Simulation summary

Crystal  Symmetry  Theory  Absorption cross section per unit volume of a small sphere in water from 400 to 700 nm [μm²/μm³]  Absorption cross section per unit volume of a small sphere in water from 700 to 1350 nm [μm²/μm³]
Ti<sub>3</sub>Ru<sub>2</sub>Rh  P4/mmm  r²SCAN  7.3  4.4
ZrNb2P  Cmcm  r²SCAN  12  4.1
α-Cr<sub>5</sub>Al<sub>8</sub>  -  r²SCAN  11  4.1
YMgPtAg  F-43m  r²SCAN  34  3.9
TaPdSe<sub>5</sub>  Cmcm  r2SCAN+rVV10  20  5.0
CaScMg<sub>2</sub>  P4/mmm  r²SCAN  27  8.6
YPd<sub>3</sub>Al<sub>9</sub>  R32  r²SCAN  10  4.7
La<sub>8</sub>Ag<sub>2</sub>Ga  C2/m  r²SCAN  18  3.9
Zr<sub>2</sub>Pd<sub>9</sub>Ag  P4/mmm  r²SCAN  10  4.5
Hf2RuSi2  Immm  r²SCAN  17  4.3
MgNiPd<sub>2</sub>  P4/mmm  r²SCAN  19  3.6
Ba2MgRh  R3m  r2SCAN+rVV10  25  7.7
AuIn<sub>3</sub>Sn<sub>2</sub>S<sub>8</sub>  R3m  r²SCAN  7.1  3.7
Ca<sub>4</sub>AgAu<sub>3</sub>  Pmm2  r²SCAN  37  6.8
Ni<sub>2</sub>PtSi  P4/mmm  r²SCAN  13  2.0
Ba2PdSe  Cmcm  r2SCAN+rVV10  16  7.5
FeRh<sub>2</sub>Pt  P4/mmm  r²SCAN  8.3  2.5
MgRh<sub>2</sub>Bi  P4/mmm  r²SCAN  17  5.6
LaAuGa<sub>5</sub>  P4/mmm  r²SCAN  13  3.7
Mg<sub>5</sub>Ag<sub>6</sub>Zn  Immm  r²SCAN  13  2.6
RhIrCuGe  F-43m  r²SCAN  17  5.6
CaLa<sub>8</sub>Co<sub>2</sub>  C2/m  r²SCAN  17  4.6
Y2GaAlC  P4/mmm  r²SCAN  16  3.7
Sr<sub>2</sub>Ir<sub>3</sub>PdSn<sub>4</sub>  P-4m2  r²SCAN  28  5.7